DFT results

According to HSE, C6H12N2Te4Sn (No. 15) has a calculated band gap of 2.17 eV.
According to HSE06+BSE, ordered Hf0.5Zr0.5SiO4 (No. 111) has a reflectance at 589 nm of 13.07 % and a refractive index at 589 nm of 2.132.
At the SevenNet-0 (machine-learned potential) level, VSi4C4Sn (Cm) shows a volume of 12.1 Å³/atom.
At the r²SCAN level, ordered CdS0.5Se0.25Te0.25 (No. 115) shows a bulk modulus of 53 GPa.
According to HSE, TlSe-type In0.5Ga0.5Te (+1% uniaxial strain along [100]) has a calculated smallest direct gap of 0.259 eV.
At the HSE level, Ga1 S2 Sc4 Se1 (No. 10) shows a volume of 19.1 Å³/atom.
According to HSE, Cd3 Pb1 Te4 (No. 160) (on the lattice of PbZn3Te4) has a calculated smallest direct gap of 2.008 eV.
At the TASK level, sodium hydrogen selenide (No. 11) shows a hole mass (harmonic mean over directions) of 0.937 m_e.